First-principles data

LAK on r2SCAN geometries predicts that an O atom (bonded to 2 In, 1 Ga and 1 Zn at 1.85 to 2.32 Å) in a-InGaZnO4 at a low density of 5.53 g/cm³ (defect-free, quenched sample 5) (remark: such values missed their lab check; a learned potential made the glass; the sign means little, as η is near 1) has a quadrupole coupling C_Q of ¹⁷O of 2.23 MHz.